Task: estimate the r²SCAN result for Ta4B7P (P6/mmm) (distant dopant pair).
Answer: shortest distance between the two P atoms 3.614 Å

Q: What does r²SCAN give for Cd8PS5Te2 (P-42m) (distant dopant pair)?
A: The shortest distance between the two P atoms is 5.952 Å.

Q: What does r²SCAN+D3(BJ) give for Zr3PTe14 (P1) (short dopant–dopant distance)?
A: The shortest distance between the two P atoms is 3.303 Å.

Q: What does r²SCAN give for Ag4Cu4PO5 (P2/c) (intermediate defect pair)?
A: The shortest distance between the two P atoms is 4.538 Å.

Q: What does HSE06 give for Sr4Ta2PN5 (P1) (intermediate defect pair)?
A: The shortest distance between the two P atoms is 4.828 Å.

Q: What does HSE06 give for Ba4Te2PS7 (P1) (short dopant–dopant distance)?
A: The shortest distance between the two P atoms is 2.243 Å.

Q: What does r²SCAN give for Ba3Ti3PO8 (P1) (intermediate defect pair)?
A: The shortest distance between the two P atoms is 2.161 Å.

Task: estimate the r²SCAN result for Zn4In4PO9 (Cm) (far pair).
Answer: shortest distance between the two P atoms 5.348 Å

Q: What does HSE06 give for Ba2Ga4PSe7 (C222) (short dopant–dopant distance)?
A: The shortest distance between the two P atoms is 3.808 Å.

Task: estimate the r²SCAN result for Cu6As2PS7 (Pm) (far pair).
Answer: shortest distance between the two P atoms 6.157 Å